At the GGA-PBEsol level, the band of the Si-O stretch of OH bonded to Si (mixed with the motion of the slab's own bonds; bend of OH bonded to Si; the lower in wavenumber of 2 such; one mode per cell) at the reacting site after the step O-H* + SiH3(NiPr2) → O-SiH3* + HNiPr2 on amorphous SiO2 with 4.1 OH/nm² (simulation cell of 1.5 nm²) (remark: not checked against measurements; one small patch, and a learned potential made the glass; the product may have lower forms) shows an infrared intensity (per cell, field normal to the surface) of 7.5 km/mol.
At the GGA-PBEsol level, the band of the twist of SiH2 bonded to C and Cl (one mode per cell) at the reacting site after the step SiH2Cl2(g) → SiH2Cl* + Cl* (at the two atoms of one dimer (bare Si and bare C)) on H/Si(001)-(2×1) (fully covered apart from the reacting sites) (simulation cell of 2.4 nm²) (remark: not checked against measurements; the product may have lower forms) shows an infrared intensity (per cell, field normal to the surface) of 0.0 km/mol.